Computed values

According to r²SCAN, a sheet of NbSe2 (-2.4% biaxial strain in its plane) has a work function of 5.63 eV.
According to r²SCAN, a nanosheet of SnTiS2Se2 (remark: doubtful) has a work function of 6.08 eV.
At the GGA-PBE level, a nanosheet of tin disulfide (SnS2) (with the lattice vectors of WS2) shows a work function of 5.28 eV.
At the r²SCAN level, a sheet of MoSnS4 shows a work function of 5.88 eV.